Simulation summary

Formula	Symmetry	System	Functional	Remark	Electron band mass [mₑ]	lab value
GaLuSrO$_4$	I4mm	-	PBE	-	0.33	-
HfZrO4	P-4m2	+3.38% shear strain between [110] and [001]	PW91	-	0.90	-
CaCl2-type calcium dibromide	Pnnm	+0.5% [010] uniaxial strain	PBE	-	0.80	-
tin(IV) oxide (SnO$_2$)	Pbcn	keeping the TiO$_2$ lattice	r²SCAN+rVV10	-	0.27	unstrained SnO2 (P42/mnm): electron mass = 0.3 m_e (density-of-states)
ZrBaO$_2$Cl$_2$	P4mm	-	GLLB-SC	-	0.86	-
ordered AlTe0.25Se0.25S0.5	P3m1	-	r²SCAN+D4	-	0.48	-
zincblende zinc monoxide	-	+5.4% [001]/[110] shear strain	PBE+D4+U	-	0.19	unstrained ZnO (phase not stated): electron mass = 0.24 m_e (single crystal, bare mass, above LO phonon frequency, Faraday effect)
aluminum orthoniobate (AlNbO$_4$)	P2/c	-	PBEsol	-	1.32	-
zinc silicon nitride (ZnSiN$_2$)	R3m	-	PBE	-	0.20	-
Hf$_3$Si$_3$N$_8$	Pm	-	PBE	-	0.53	-
Fe$_2$SrP$_4$O$_{14}$	P$\bar{1}$	+3% biaxial strain in (001), no Poisson relaxation	rSCAN	not the ground state; doubtful	6.30	-
In4S2SeTe	-	2D slab, in-plane uniaxial ε = +2%, ⊥ shortest lattice translation	PBEsol	-	0.20	-
cubic spinel zinc indate	-	-	PBE	-	0.17	-
disilver carbonate (Ag$_2$CO$_3$)	P6$_3$/mmc	-	PBE+D3(BJ)	-	0.50	-
Al$_3$PAs$_2$	Imm2	-	r²SCAN+rVV10	doubtful	0.31	-
MoSnO$_5$	Pmn2$_1$	-	PBEsol	-	1.15	-